Simulation summary

Within PBEsol, CuHg2InSe4 (space group I-42m, no. 121) is found to have a cell volume per atom of 26.4 Å^3/atom. Within rev-vdW-DF2, Sc2SbSe (space group P4/mmm, no. 123) is found to have a density of states N(E) averaged over approximately EF ± 0.2 eV of 0.479 states/eV per atom and an average electron speed at the Fermi level of 5.268 10⁵ m/s. Al2Sn2Si2O11 (space group P-1) was studied in HSE06+D3(BJ) (remark: doubtful: the cell and its end members may not have kept one structure), where its enthalpy of mixing ΔH_mix from the P-1 end members Al2Si4O11 and Al2Sn4O11 equals 141.2 meV/atom. Within WC, LaZrZnCd (space group I4/mmm) is found to have a density of states N(E) averaged over approximately EF ± 0.2 eV of 0.940 states/eV per atom.